DFT results

Ce<sub>2</sub>NiGa<sub>10</sub> (I4/mmm) was studied in r2SCAN, where its DOS(E<sub>F</sub>) equals 0.23 per eV per atom.
Within r2SCAN, Ti<sub>2</sub>Ir<sub>5</sub>GaB<sub>2</sub> (P4/mbm) is found to have a DOS(E<sub>F</sub>) of 0.36 per eV per atom.
Ca<sub>4</sub>Ag<sub>2</sub>Ge (R-3m) was studied in r2SCAN, where its DOS(E<sub>F</sub>) equals 0.29 per eV per atom.
Within r2SCAN, YCuAl (Pnma) is found to have a DOS(E<sub>F</sub>) of 0.62 per eV per atom.
Within r2SCAN, Na<sub>2</sub>CePaS<sub>4</sub> (P2/m) is found to have a DOS(E<sub>F</sub>) of 0.32 per eV per atom.
Within r2SCAN, YCoZn<sub>11</sub> (C2/m) is found to have a DOS(E<sub>F</sub>) of 0.36 per eV per atom.
Within r2SCAN, LaMg<sub>8</sub>Al<sub>4</sub> (I4/mmm) is found to have a DOS(E<sub>F</sub>) of 0.38 per eV per atom.
Rh<sub>3</sub>ZnGa<sub>2</sub> (P-3m1) was studied in r2SCAN, where its DOS(E<sub>F</sub>) equals 0.22 per eV per atom.
La<sub>2</sub>Fe<sub>2</sub>Si<sub>2</sub>C (C2/m) was studied in r2SCAN, where its DOS(E<sub>F</sub>) equals 0.23 per eV per atom.
Au2P2Se6 (C2/m) was studied in r2SCAN+rVV10, where its DOS(E<sub>F</sub>) equals 0.24 per eV per atom.
Within r2SCAN, Y<sub>3</sub>Mg<sub>3</sub>AgGa<sub>2</sub> (P-62m) is found to have a DOS(E<sub>F</sub>) of 0.40 per eV per atom.
Within r2SCAN+rVV10, Er<sub>6</sub>MnTe<sub>2</sub> (P-62m) is found to have a DOS(E<sub>F</sub>) of 0.52 per eV per atom.
Pd<sub>15</sub>P<sub>2</sub> (R-3) was studied in r2SCAN, where its DOS(E<sub>F</sub>) equals 0.35 per eV per atom.
Within r2SCAN, RhGa<sub>3</sub> (Cmcm) is found to have a DOS(E<sub>F</sub>) of 0.30 per eV per atom.
Within r2SCAN, Ca5AgZn4 (P4/mmm) is found to have a DOS(E<sub>F</sub>) of 0.64 per eV per atom.
Fe<sub>8</sub>Ir (I4/mmm) was studied in r2SCAN, where its DOS(E<sub>F</sub>) equals 0.67 per eV per atom.
Within r2SCAN, MgAg<sub>6</sub>Al (P-6m2) is found to have a DOS(E<sub>F</sub>) of 0.30 per eV per atom.
Within r2SCAN, Fe<sub>5</sub>CoGe<sub>6</sub> (P2/m) is found to have a DOS(E<sub>F</sub>) of 0.46 per eV per atom.
NbVCSe<sub>2</sub> (P3m1) was studied in r2SCAN+rVV10, where its DOS(E<sub>F</sub>) equals 0.21 per eV per atom.
TiFeRuRh (F-43m) was studied in r2SCAN, where its DOS(E<sub>F</sub>) equals 0.24 per eV per atom.
Within r2SCAN, NbCo<sub>2</sub>Zn (Fm-3m) is found to have a DOS(E<sub>F</sub>) of 0.30 per eV per atom.
Within r2SCAN, MnAl3 (P42/mnm) is found to have a DOS(E<sub>F</sub>) of 0.099 per eV per atom.
La<sub>2</sub>Rh<sub>5</sub>Cu<sub>2</sub>In (P4/mbm) was studied in r2SCAN, where its DOS(E<sub>F</sub>) equals 0.77 per eV per atom.
RuPd<sub>7</sub>Pt<sub>4</sub> (P-3m1) was studied in r2SCAN, where its DOS(E<sub>F</sub>) equals 1.45 per eV per atom.
Hf2FeCo3 (R-3m) was studied in r2SCAN, where its DOS(E<sub>F</sub>) equals 0.61 per eV per atom.
SrZn3 (Pnma) was studied in r2SCAN, where its DOS(E<sub>F</sub>) equals 0.49 per eV per atom.
NdRh2P2 (P4/nmm) was studied in r2SCAN, where its DOS(E<sub>F</sub>) equals 0.45 per eV per atom.
Y<sub>6</sub>Bi<sub>2</sub>Sb<sub>3</sub>Te (C2/m) was studied in r2SCAN+rVV10, where its DOS(E<sub>F</sub>) equals 0.19 per eV per atom.
Sc<sub>4</sub>Pd<sub>3</sub>Ga<sub>16</sub> (P4/mmm) was studied in r2SCAN, where its DOS(E<sub>F</sub>) equals 0.23 per eV per atom.
CrTi<sub>4</sub>Se<sub>8</sub> (C2/m) was studied in r2SCAN, where its DOS(E<sub>F</sub>) equals 0.37 per eV per atom.
MgGaBi (Pnma) was studied in r2SCAN+rVV10, where its DOS(E<sub>F</sub>) equals 0.17 per eV per atom.
Within r2SCAN, ScHf<sub>4</sub>Co<sub>5</sub> (P4/mmm) is found to have a DOS(E<sub>F</sub>) of 0.36 per eV per atom.